| Formula | System | Theory | Remark | Energy of the transition state with respect to the infinitely separated reactants [eV] | Reverse activation barrier with respect to the adsorbed final state [eV] |
|---|---|---|---|---|---|
| α-quartz SiO2(10-10) with 7.6 vicinal silanols per nm² | etch step (*O)3Si(OH) + HF(g) + NH3(g) → (*O)2SiF(OH) + *OH + NH3(g) (HF breaking the Si-O back bond, with NH3 as the proton's relay), simulation box with 1.31 nm² in-plane area | RPBE//r²SCAN+rVV10 | r2SCAN+rVV10 missed its lab check on barriers; a higher saddle may lie on the way | 1.32 | 0.32 |